Computed values

MACE-MPA-0+D3(BJ) (machine-learned potential) gives BaPbZr2O6 (Amm2) (+1.5% biaxial strain in the (001) plane) an energy relative to the unstrained cell of 5.649 meV/atom and a mean in-plane stress, positive in tension of 3.927 GPa. PBE+U predicts that orthorhombic Ba2La2V4O11 (No. 65) has a lattice constant a of 8.087 Å, a lattice constant b of 15.76 Å and a lattice constant c of 4.049 Å.